First-principles data

SnVF4 (space group C2/c, No. 15); r2SCAN+U+rVV10 (remark: the magnetic order is undecided); maximum local magnetic moment: 2.26 μ_B; spontaneous magnetization: 0.43 T; energy by which FM order is favored over the best competing order: 0.0 meV per magnetic atom
Co7(CO3)(P2O7)3 (space group P-1, No. 2); r2SCAN+U (remark: the magnetic order is undecided); maximum local magnetic moment: 2.64 μ_B; spontaneous magnetization: 0.08 T; energy by which FM order is favored over the best competing order: -2 meV per magnetic atom